First-principles data

compound  space group  case  functional  remark  result
hexagonal Re (rhenium)  P6_3/mmc  self-supporting film (orientation (0001), thickness 0.89 nm), 4 atomic layers  r²SCAN  -  N(EF) 0.563 states/(eV atom)
amorphous gallium zinc oxide with an atomic Ga:Zn ratio of 2:1  -  O atom (neighbours Ga at 1.81 Å (which has 4 O), Zn at 1.84 Å (4 O), Zn at 1.95 Å (4 O)), defect-free, quenched sample 5, 1 eV broadening, energy scale calibrated to ZnO's measured peak  LAK with a full core hole on r²SCAN geometries  such values missed their lab check; a learned potential made the glass  photon energy at which the O K-edge absorption cross section first reaches 0.25 Mb 532.45 eV; normalized first moment of the O K-edge XAS spectrum over 528–548 eV 538.68 eV; energy of the 1st of 3 peaks in the oxygen K-edge X-ray absorption spectrum 535.4 eV; O K-edge photoabsorption peak location (no. 2 of 3) 541.3 eV; hν at O K-edge XAS peak 3 of 3 543.7 eV
amorphous In-Ga-Zn-O (In:Ga:Zn = 1:4:1)  -  O atom (bonded to 1 In and 3 Ga; 2.87 Å from the defect) at an O vacancy holding one H (charge -1; as H on metal; the missing O was bonded to 3 Ga and 1 Zn; nearest metals Ga at 1.5 Å, Ga at 1.8 Å, Zn at 2.2 Å, Ga at 2.4 Å and Zn at 3.4 Å)  r²SCAN  not checked against measurements; a learned potential made the glass; it may ionize in a larger cell; metals trap two of the electrons, and in HSE06 such forms are almost never as stable as charge +1; without the cell's charged background, about 0.2 eV higher per unit of positive charge; with the core hole its sign may differ  initial-state ΔBE(O 1s) vs. the O mean in the defect-free film -0.31 eV; ΔEB(O 1s, initial state) with respect to the same site in the defect-free cell -0.20 eV
antipolar o-HfO2 (Pbca) with 3.12% of cation sites occupied by Sr and 6.25% by Nb  -  stress-free, one quasi-random Hf29Nb2SrO64 cell  r²SCAN  not checked against measurements  pseudocubic lattice parameter, shortest axis 5.015 angstrom; intermediate axis length of the pseudocubic unit cell 5.075 angstrom; largest pseudocubic lattice parameter 5.237 angstrom